Calculated properties

[RPBE + dilute-defect thermodynamics] Ru2Si in Pnma, 0.2 at.% excess Ru (remark: the same calculation in r2SCAN missed its lab check on diffusion in compounds; a lower path may exist): total effective activation energy Qc for diffusion parallel to the c axis by the Ru antisite/vacancy defect pair at 300 °C, sum of formation and migration terms = 4.78 eV, total effective activation energy Qc for diffusion parallel to the c axis by the Si antisite/vacancy defect pair at 300 °C, sum of formation and migration terms = 4.86 eV, Q2V,eff (∥ c, 300 °C), E_f,2V + Em,2V = 4.82 eV, c-axis effective activation energy for diffusion mediated by Si interstitials at 300 °C, E_f + Em = 4.31 eV